Computed values

When MgZnO$_{2}$(11$\bar{2}$0) surface (space group R$\bar{3}$m) (7.4 Å film) is calculated with PBE, the valence band maximum below the vacuum level is 4.34 eV.
We ran RPBE on a (110) slab of stishovite (silica) (space group P4$_{2}$/mnm) (12.0 Å film) and found that its valence band maximum below the vacuum level is 7.85 eV. In the lab, SiO2 (amorphous) shows an ionisation energy of 9.4 eV.